Within HSE06 hybrid DFT, Lu substituting for Y (next to 1 Sc, 8 Y and 4 Zn) in Y2ScZn (P4mm) (1 in 16) is found to have a DOS near E_F (about ±0.4 eV) of 0.906 states/eV per atom. A neutral O vacancy (site 2 of 3) in FeSO4 (Pmn21) (24-atom cell) was studied in HSE06 hybrid DFT (remark: not the ground state), where its computed largest gap near E_F equals 3.857 eV, its computed ε(lowest unoccupied) − ε(highest occupied) equals 3.857 eV, its total spin magnetic moment of the cell equals 16 Bohr magnetons and its maximum local spin moment equals 3.643 Bohr magnetons.